Simulation summary

Formula, Space group, Method, χ (monolayer) [eV], Layer thickness z_max − z_min from atomic coordinates [Å], Bulk layer spacing d [Å], Closest atomic contact between neighboring layers [Å]
YTeI, Pmmn, r²SCAN+rVV10, 4.05, 6.63, 8.65, 4.27